{"compound": "Sc₂S₁.₉Se₁.₁", "space_group": "Fddd, no. 70", "system": "configurationally random alloy", "method": "r²SCAN", "formation energy from the elements [eV/atom]": -2.11}